{"formula": "the reaction Ru(Me-amd)* → Ru* + Me-amd* on Ru/Si-terminated CsCl-type RuSi(110)", "case": "Me-amd: N,N'-dimethylacetamidinate", "xc": "r2SCAN+rVV10//rev-vdW-DF2", "remark": "this method puts whole depositions too far uphill", "reaction energy (each species adsorbed separately) [eV]": 0.12}
{"formula": "hydroxylated α-cristobalite SiO2(101) with 4.9 single silanols per nm²", "case": "reaction O-SiMe3* + OH → O-SiMe2(OH)* + Me (ligand's substitution by a radical; following O-H* + SiMe3(NMe2) → O-SiMe3* + HNMe2; the grafted Si is bonded to one O of the surface), 1.63 nm² cell", "xc": "transition-state theory on RPBE//r2SCAN+rVV10", "remark": "not checked against measurements; a barrierless path may exist; other bonds change too", "log10 of the rate of crossing the barrier in s⁻¹ (from the gas at 1 Torr, per free site, 100 °C)": -2.4, "log10 of the rate of crossing the barrier in s⁻¹ (from the gas at 1 Torr, per free site, 200 °C)": -1.3, "log10 of the rate of crossing the barrier in s⁻¹ (from the gas at 1 Torr, per free site, 300 °C)": -0.6, "log10 of the rate of crossing the barrier in s⁻¹ (from the gas at 1 Torr, per free site, 400 °C)": -0.1}